DFT results

With MS-PBEl, we obtain for Si6 Ta1 V2 (space group #21) a calculated band gap of 0.00 eV.